Calculated properties

HSE12s gives a (001) film of Cr2TeO6 (about 9 Å thick, with Se for the outermost O) a calculated electronic band gap of 0.00 eV.

DFT-LDA predicts that Te replacing I (Te(I)) in monoclinic antimony sulfoiodide (SbSI) (#12) (site fraction 1/12) (remark: doubtful) has a total magnetic moment per cell of 0.493 μ_B and a largest on-site spin moment of 0.281 μ_B.

DFT-LDA gives Pb replacing Ca (Pb(Ca)) in orthorhombic calcium fluoride (CaF2) (#62) (site fraction 1/8) (remark: doubtful: it includes the strain energy of another functional's geometry) an energy of substitution of 5.28 eV.

r2SCAN meta-GGA gives Ti replacing Nb (Ti(Nb)) (next to 3 S and 3 Se) in trigonal Li2Nb2SSe3 (#156) (site fraction 1/8) an energy of substitution of -0.40 eV.